Calculated properties

B(OH)3 + HF = BF(OH)2(H2O) (aqueous) | PBE0-D3(BJ)/SMD//B3LYP-D4 with 12 explicit outer waters (remark: not checked against measurements, and ωB97M-V/SMD's mean absolute error on binding constants is 1.8 log units) | log10(K_eq) at T = 25 °C: 0.9
aqueous-phase silicon–oxygen bond cleavage by OH⁻ in hydrogen silsesquioxane modeled as the SiH3–OSiH3 cluster, associative pathway, 3 additional explicit waters, etchant concentration 1 mol/L | LC-ωPBE-D3(BJ)/SMD//B3LYP-D4 (remark: this method missed its lab check; in ωB97M-V/SMD it lies below a neighboring minimum, so is no barrier from that side) | first transition-state free energy with respect to infinitely separated reactants (silicon–oxygen bond formation and hydrogen transfer, 25 °C): 33.8 kJ/mol
diamond cubic Si [Fd-3m], N on Si's site next to Sb on Si's site, charge 0, atom: Si with 1 N at 1.83 Å and 3 Si at 2.34 to 2.44 Å, 1.8 Å from the defect | HSE06 ΔSCF on r2SCAN geometries (remark: such values missed their lab check; one k-point can split like atoms by about 0.3 eV; the frozen core may make Si's shifts 10 to 20% too large) | Si 2p core-electron binding energy shift (ΔCEBE) relative to the pristine lattice: 0.95 eV
bond scission of adsorbed CH3C(CH2)OH that gives CH3C(CH)OH* and H* on nickel (111) | harmonic transition-state theory on r2SCAN+rVV10//rev-vdW-DF2 (remark: the same calculation in rev-vdW-DF2 missed its lab check on barriers) | log10 of the rate constant of the forward reaction in s⁻¹ at 200 °C: 9.5 | log10 of the rate constant of the forward reaction in s⁻¹ at 300 °C: 10.1 | log10 of the rate constant of the forward reaction in s⁻¹ at 400 °C: 10.5 | log10(k_rev/s⁻¹) at 300 °C, per site at unit coverages: 7.7 | log10 of the probability of reaction per surface impingement from the gas at 300 °C: 0.0
amorphous Ta2O5 with 4.7 OH per nm², HfCl4 adsorbed on a full inhibitor layer of bis(dimethylamino)dimethylsilane (bound by SiMe2(NMe2)2 + H* → SiC4H12N* + C2H7N; 3.1 per nm²), 1.27 nm² cell, gas at 10 Pa | transition-state theory on rev-vdW-DF2//r2SCAN+rVV10 (remark: not checked against measurements; one patch of a glass that a learned potential made; the slab has a lower form; with estimated vibrations) | log10 θ_mol,eq (fractional, non-reactive) at 250 °C: -9.7
two-atom system of uncharged Zr and Cs in free space, zero of energy at infinitely separated atoms, lowest electronic state obtained | scalar-relativistic CCSD(T) (remark: not checked against measurements; less sure, as one determinant describes the pair poorly) | E_int at R = 2.2 Å: 3.134 eV | E_int at R = 2.4 Å: 1.290 eV | E_int at R = 2.6 Å: 0.437 eV
gas-phase reaction Si(NMe2)3(dmp) → Si(NMe2)3 + dmp, dmp: 3-dimethylaminopropyl | a collision-limit estimate on ωB97M(2)//PBE0-D3(BJ) (remark: not checked against measurements) | log10 of an upper bound on the high-pressure rate constant in s⁻¹ at 200 °C: -20.2 | log10 of an upper bound on the high-pressure rate constant in s⁻¹ at 300 °C: -12.8 | log10 of an upper bound on the high-pressure rate constant in s⁻¹ at 400 °C: -7.6
the bcc W(110) / Mo-terminated A15 Mo3Si(001) junction, listed from the bottom up, matched at 20:6 surface cells, strained by up to 1.7%, each crystal's close-packed rows turned from the last one's by 10° | LAK + Landauer transport (remark: the same calculation in r2SCAN missed its lab check on sharp joins of pure metals; an idealized interface; may not be converged; a lower structure may exist) | specific resistance (resistance × area): 1.92 fΩ m² | average probability that an electron coming from the lower W is reflected: 56.4 % | mean reflection probability, electrons incident from upper Mo3Si: 62.1 % | G/A (Landauer): 0.3079 ×10¹⁵ S/m²
rutile TiO2 supercell (16 formula units) containing 2 interstitial H plus 1 Ca substituting for Ti, lowest-energy configuration found, relaxed to zero stress, space group P1, parent rutile axes with a ≤ b | LDA (remark: the same calculation in r2SCAN+rVV10 missed its lab check; the rutile cell can't hold a distortion that may lower it; undoped rutile TiO2 comes out much too soft) | ω_soft (E ∥ a): 168 1/cm | soft-mode frequency (E ∥ b): 169 1/cm | soft-mode wavenumber along c: 151 1/cm | soft-mode share of the a-axis lattice permittivity: 0.37 | soft-mode share of the b-axis lattice permittivity: 0.35 | soft-mode fraction of the ionic dielectric constant along c: 0.40
bare (0001) face of alpha-phase Al2O3, etch step *AlCl + HCl(g) → *AlCl-Cl + H (on 1 O) (HCl splitting its H-Cl bond; once the site has reacted with 1 HCl), surface unit cell of 1.37 nm² | RPBE//r2SCAN+rVV10 (remark: not checked against measurements; a barrierless path may exist) | intrinsic activation energy (relative to the adsorbed reactant): 0.87 eV | ΔE_TS (relative to the separated reactants): 0.41 eV | reverse reaction barrier: 0.19 eV
zinc-blende InP [F-43m], Re on In's site, neutral, 1e20 defects/cm³ | PBEsol (partly with r2SCAN force constants) + T-matrix and Boltzmann transport (remark: the same calculation in r2SCAN missed its lab check; from a small supercell, whose images affect the defect strongly) | average phonon-defect relaxation rate 1/τ at 0.5 THz, mass mismatch only: 0.026 ns⁻¹ | average phonon-defect relaxation rate 1/τ at 1 THz, mass mismatch only: 0.88 ns⁻¹ | average phonon-defect relaxation rate 1/τ at 1.5 THz, mass mismatch only: 23 ns⁻¹ | average phonon-defect relaxation rate 1/τ at 2 THz, mass mismatch only: 14 ns⁻¹ | average phonon-defect relaxation rate 1/τ at 3 THz, mass mismatch only: 1.8 ns⁻¹
cubic In2O3, Mg_In–V_O center, In site (6 × O, 2.13–2.23 Å), q = +1 | r²SCAN | O Bader charge (one atom, 2.0 Å from the defect center): -1.34 e | O Bader charge (one atom, 2.1 Å from the defect center): -1.37 e | O Bader charge (one atom, 2.5 Å from the defect center): -1.33 e | O Bader charge (one atom, 2.7 Å from the defect center): -1.33 e | In Bader charge (one atom, 2.8 Å from the defect center): 1.86 e | O Bader charge (one atom, 3.2 Å from the defect center): -1.34 e
underdense amorphous InGaZnO4 of density 4.75 g/cm³, Zn atom (bonded to 3 O at 1.81 to 2.01 Å), sample 8, generated by quenching, no defect introduced | LAK on r2SCAN geometries (remark: such values missed their lab check; a learned potential made the glass; the sign means little, as η is near 1) | ⁶⁷Zn quadrupole coupling C_Q (eQV_zz/h): -45.9 MHz
gaseous WF3(OH), name: trifluoro(hydroxo)tungsten | ωB97X-D3(BJ) | q_Hirshfeld(W): 0.64 e | Hirshfeld net atomic charge on each fluorine: -0.19 e | hydroxo ligand Hirshfeld charge q(OH): -0.05 e
gaseous CF4, name: carbon tetrafluoride | CCSD(T)//ωB97X-D3(BJ) | VIE: 16.35 eV
reaction W((CH3)3CN)2* → W(CH3C(CH2)(CH3)N)((CH3)3CN)* + H* on W(110) | harmonic transition-state theory on RPBE//rev-vdW-DF2 | log10 of the rate constant of the forward reaction in s⁻¹ at 200 °C: -2.4 | log10 of the rate constant of the forward reaction in s⁻¹ at 300 °C: 0.0 | log10 of the rate constant of the forward reaction in s⁻¹ at 400 °C: 1.7
Si30B8O72 model of borosilicate glass with four B for every 15 Si, reaction B-O + H2O → B-OH + H-O of one molecule with one B-O bond, one bond selected for low E_product, r = 1.37 Å, θ(B–O–B) = 130°, nearest neighbors of attacked B: 3 O, of leaving O: 2 B | PBE0-D3(BJ) on r2SCAN+rVV10 geometries (remark: not checked against measurements; the glass is a bond-switching model) | E(pre-reaction complex) − E(empty glass) − E(free molecule): -0.43 eV
Σ17(223)[1-10] STGB in fcc Ag | LAK + Landauer transport (remark: the same calculation in r2SCAN missed its lab check; a lower structure may exist) | specific resistance (resistance × area): 0.154 fΩ m² | mean electron reflection probability: 11.7 % | G/A (Landauer): 0.7651 ×10¹⁵ S/m²
the aqueous oxidation of the Ge-Ge bond of GeH(OH)2-GeH3 (a cluster model of germanium) by H2O2, 3 further explicit waters, etchant at 1 mol/L, multistep oxidation | ωB97M-V/SMD//B3LYP-D4 (remark: this method missed its lab check; in ωB97M-V/SMD it lies below a neighboring minimum, so is no barrier from that side) | free energy of activation from the separated reactants to the first transition state at 25 °C (Ge–O bond formation with 2 hydrogen transfers): 85.8 kJ/mol
reactant-complex minimum on the gas-phase potential energy surface for the protolysis WCl5 + (CH3)3CNH2 → W((CH3)3CNH)Cl4 + HCl, doublet state | r2SCAN-D4//ωB97X-D3(BJ) (remark: not checked against measurements; strong spin-orbit coupling is left out) | enthalpy at 298 K with respect to the infinitely separated reactants: -122.4 kJ/mol
bare Si0.5Ge0.5(100) in the p(2×2) buckled-dimer reconstruction, SiH2Cl2 adsorbed, supercell area 1.22 nm², p_gas = 10 Pa | transition-state theory on rev-vdW-DF2//r2SCAN+rVV10 (remark: not checked against measurements; a lower, reacted state exists; one random arrangement of the alloy) | log10 θ_mol,eq (fractional, non-reactive) at 250 °C: -8.4
Ru [P63/mmc, no. 194], decohesion at a (0001) layer of copper atoms substituting for ruthenium, 1 Cu per 4 primitive in-plane unit cells (planar density 3.95 × 10¹⁴ cm⁻²), electrically neutral cell, cleaved between layers initially 2.13 Å apart, Cu on the relaxed fracture surface | r²SCAN | partial charge on copper from Bader analysis: 0.03 e | closest Cu-Ru contact: 2.657 Å | height h_Cu above the highest host surface atom: 0.11 Å
Ir(111)-(2×2) with 0.25 ML of O in fcc sites, I atom (bonded to 3 Ir of the surface) of reacted SiH2I2 (split into HISi (on Ir and O), OH (with O from the slab, with no bond to the surface) and I (on Ir)), θ = 0.98 nm⁻² | r2SCAN ΔSCF on r2SCAN+rVV10 geometries (remark: its lab check passed, but had no case like this; other products may be lower) | I 3d5/2 binding energy (referenced to the Fermi level, calibrated to one measured line): 619.36 eV
amorphous In-Ga-Zn-O (In:Ga:Zn = 3:1:1), O atom (bonded to 4 In; 3.43 Å from the defect) at interstitial H (charge -1; as H on metal; nearest metals In at 1.9 Å, In at 2.1 Å, In at 2.9 Å, In at 3.2 Å and In at 3.7 Å) | r²SCAN (remark: not checked against measurements; a learned potential made the glass; usually not the lowest form at this charge; includes a lasting rearrangement of the glass; without the cell's charged background, about 0.2 eV higher per unit of positive charge; with the core hole its sign may differ) | initial-state ΔBE(O 1s) vs. the O mean in the defect-free film: 0.33 eV | initial-state O 1s core-level binding energy shift relative to the same atom in the defect-free structure: -0.17 eV